Simulation summary

## tetragonal LaCuAl6 (P4/mmm, no. 123)
LAK results
remark: doubtful: it includes the strain energy of another functional's geometry
energy of formation: -0.32 eV per atom

## tetragonal YCuP2 (I-4m2, no. 119)
TM results
energy of formation: -0.84 eV per atom

## cubic Rb2PdH6 (Fm-3m, no. 225)
MS1 results
energy of formation: -0.31 eV per atom

## hexagonal RbAuS (P-6m2, no. 187)
MACE-MPA-0 (machine-learned potential) results
energy of formation: -0.60 eV per atom

## tetragonal ordered Zr0.5Ti0.5Au4 (P4/m, no. 83)
DFT (LDA) results
remark: doubtful: it includes the strain energy of another functional's geometry
energy of formation: -0.39 eV per atom

## tetragonal LuGe2TaO8 (I-4, no. 82)
DFT (r2SCAN) results
energy of formation: -2.63 eV per atom

## orthorhombic HfSiGe2O8 (Cmm2, no. 35)
DFT (LDA) results
remark: doubtful: it includes the strain energy of another functional's geometry
energy of formation: -2.70 eV per atom

## tetragonal Pt4CuAl3 (P4/mmm, no. 123)
optB86b-vdW results
energy of formation: -0.81 eV per atom

## monoclinic ordered GeS0.6Se0.4 (C2/m, no. 12)
PET-OMAD-S (machine-learned potential) results
energy of formation: -0.26 eV per atom

## Ba2ScLiO4 (P4/mmm)
r2SCAN+D3(BJ)-ATM results
energy of formation: -2.97 eV per atom

## Rb4H3Cl (Pm-3m)
PET-OMAD-S (machine-learned potential) results
energy of formation: -0.61 eV per atom

## tetragonal CdNi2Si2 (I4/mmm, no. 139)
SCAN results
remark: doubtful: it includes the strain energy of another functional's geometry
energy of formation: -0.15 eV per atom

## triclinic TlIn3H4S4 (P1, no. 1)
DFT (LDA) results
remark: doubtful: it includes the strain energy of another functional's geometry
energy of formation: -0.32 eV per atom

## orthorhombic TaPt2Cu (Pmmm, no. 47)
OFR2 results
energy of formation: -0.52 eV per atom

## orthorhombic GeZr3C3Sn (Amm2, no. 38)
DFT (r2SCAN) results
energy of formation: 0.16 eV per atom

## Au2Sn (I4/mcm)
WC results
remark: doubtful: it includes the strain energy of another functional's geometry
energy of formation: -0.02 eV per atom